{"compound": "Mn2TiO5", "space_group": "Cmcm", "method": "HSE06", "heat of formation [eV per atom]": -2.35}